Computed values

B20 AlPd was studied in DFT (LDA), where its mean density of states in a window of roughly ±0.4 eV centred on EF equals 0.284 states/eV per atom.
Within DFT-PBEsol, substitutional Tl on the Al site (Tl_Al) in cubic Al2Nb3C (P4_132, No. 213) (1 in every 8 substituted) is found to have a computed E_gap (HOMO-LUMO) of 0.000 eV.
Within DFT-PBEsol, zircon-type thulium vanadate (100) (3.5 Å thick layer) is found to have a specific surface energy of 0.61 J/m^2.
Within DFT-PBEsol, tetragonal Ir3Hf2Mg (101) (P4/mmm, No. 123) (6.0 Å thick layer) is found to have a mean density of states in a window of roughly ±0.2 eV centred on EF of 0.652 states/eV per atom.
Within MS-B86bl, tetragonal Ni4PdMn (P4mm, No. 99) is found to have a computed bandgap energy of 0.00 eV.
Within DFT-r2SCAN, monoclinic IrMgP (010) (P2_1/c, No. 14) (10.3 Å thick layer) is found to have a mean density of states in a window of roughly ±0.2 eV centred on EF of 0.344 states/eV per atom.
Within DFT-r2SCAN, Ir4CuNi3 (Fmm2) is found to have an average bond length from Cu to its 12 closest atoms of 2.623 Å.
Within WC, orthorhombic Nb2TaGe6 (C222, No. 21) is found to have a computed bandgap energy of 0.00 eV.
Substitutional Fe on the Co site (Fe_Co) in trigonal CoSi4 (P3_121, No. 152) (1 in every 6 substituted) was studied in r2SCAN+rVV10, where its substitutional energy equals 0.26 eV.
Within DFT-r2SCAN, Sn substituting for Ga in ZnGaAsS (R3m) (1 in 13) is found to have an a-axis lattice constant of 3.935 Å, a lattice parameter c of 19.32 Å, an average distance from the dopant site to its 4 nearest neighbors of 2.584 Å and a change in average atomic volume of 1.578 %.
tetragonal CoTa2 (I4/mcm, No. 140) was studied in PBEsol+DMFT, where its largest persistent d-electron local moment in the paramagnet equals 0.077 μB and its max. instantaneous d moment equals 1.435 μB.
A (001) film of Au3Ga2Al (about 10 Å thick ({001} on the underlying tetragonal axes)) was studied in HSE12, where its computed bandgap energy equals 0.00 eV.
Within DFT-HSE06, the (10-11) surface of V7W6 (R-3m) (4.2 Å film) (remark: doubtful: it includes the strain energy of another functional's geometry) is found to have a specific surface energy of 3.37 J/m^2.
Within DFT (LDA), NbIrIn (P-62m) (remark: doubtful: it includes the strain energy of another functional's geometry) is found to have a formation energy per atom of -0.29 eV per atom.
Substitutional P on the N site (P_N) in cubic Zn3Zr3N (Fd-3m, No. 227) (1 in every 4 substituted) was studied in DFT-r2SCAN (remark: doubtful: the average over energy may be far from the value at the Fermi level itself, and can even change the other way), where its mean density of states in a window of roughly ±0.4 eV centred on EF equals 0.587 states/eV per atom.
Within DFT-PBEsol, orthorhombic Cu2GeS2Te (100) (Imm2, No. 44) (3.9 Å thick layer) is found to have a specific surface energy of 0.36 J/m^2.
A neutral Ca monovacancy (V_Ca) (next to 6 Ca, 2 Sn and 6 Zn) in orthorhombic SnZn5Ca6 (Immm, No. 71) (24-atom supercell) was studied in DFT-r2SCAN, where its average outward displacement of the defect's nearest neighbors equals -0.384 Å and its maximum displacement of a host atom from its unrelaxed position equals 1.355 Å.
cubic Co2NbMg (110) (Fm-3m, No. 225) (4.2 Å thick layer) was studied in rVV10+SOC, where its workfunction equals 4.30 eV.
Within HISS, the (11-20) surface of CsAgTeCl6 (P312) (3.5 Å film) (remark: doubtful: a missing or small moment may come from starting with too little spin, or none) is found to have a computed bandgap energy of 0.54 eV.
Within r2SCAN+D3(BJ), orthorhombic MoNb2ZrS8 (Pmm2, No. 25) (remark: doubtful: two programs disagree under rVV10) is found to have a mean density of states in a window of roughly ±0.4 eV centred on EF of 0.388 states/eV per atom.
The neutral Sr self-interstitial (Sr_i) in monoclinic Al7Ag2Y2Sr (C2/m, No. 12) (36-site supercell, all Δμ = 0 relative to the elemental phases) was studied in DFT-HSE06 (remark: doubtful: it includes the strain energy of another functional's geometry), where its E_f equals 4.53 eV.
Substitutional Zr on the Ti site (Zr_Ti) in hexagonal PdTiSi (P-62m, No. 189) (1 in every 9 substituted) was studied in DFT-PBEsol, where its mean density of states in a window of roughly ±0.4 eV centred on EF equals 0.617 states/eV per atom.
Within DFT-PBEsol, the (110) surface of In3Te (P4/mmm) (8.3 Å film) (remark: doubtful) is found to have a mean density of states in a window of roughly ±0.2 eV centred on EF of 0.300 states/eV per atom.
Within PET-OMat-S (machine-learned potential), PtAuAg2 (R-3m) is found to have a formation energy per atom of -0.05 eV per atom.